compound	symmetry	functional	result
Y$_4$Fe$_3$B$_6$	C2/m, #12	DFT-r2SCAN	total magnetic moment per atom 0.00 μB per atom
Ba$_2$CuMgNi$_2$F$_{14}$	P$\bar{1}$, #2	r²SCAN+U	volume magnetization μ$_{0M}$ 0.046 T; spin polarisation P(E$_F$) 100 %
RaZrO3	Pm-3m	DFT-r2SCAN	calculated direct gap E$_g$^dir 3.86 eV; calculated band gap in the presence of spin-orbit coupling 3.69 eV
CePtH	Cmcm, #63	DFT-r2SCAN	first-neighbor distance r(Ce–H) 2.36 Å; minimum Pt–Pt interatomic distance 2.73 Å
EuTl$_3$	Pm$\bar{3}$m, #221	DFT-r2SCAN	partial DOS of Eu 5d states at E$_F$ per eV and Eu atom 0.68; partial DOS of Eu 4f states at E$_F$ per eV and Eu atom 0.62; partial DOS of Tl 6s states at E$_F$ per eV and Tl atom 0.075; partial DOS of Tl 6p states at E$_F$ per eV and Tl atom 0.46
La$_3$NiInS$_7$	P6$_3$, #173	DFT-r2SCAN	incompressibility 56 GPa
BaLuIO$_6$	P312, #149	DFT-HSE06	calculated band-gap energy 4.18 eV
Hf$_2$Al$_6$Si	C2/m, #12	DFT-r2SCAN	color coordinate L* 82; a* coordinate in CIELAB color space 1; CIELAB b* (+ yellow, − blue) -2; CIELAB chroma C* 2